r2SCAN+U+rVV10 gives MgMn2O4 in I4_1/amd, no. 141 a net spin moment of 0.00 Bohr magnetons per atom. Experimentally, MgMn2O4 (phase not stated) has a saturation moment per atom of 0.029 μB (4.2 K, approximate).